[r²SCAN] Cs2Ag3In (space group Pmma): density = 6.05 g/cm3, decomposition energy ΔEd (compound minus competing phases) = 25 meV/atom, cohesive energy = 2.12 eV atom⁻¹, total DOS at the Fermi energy = 0.13 per eV per atom
[r2SCAN+U] ludwigite-type Cu₂FeO₂(BO₃): bulk modulus = 152 GPa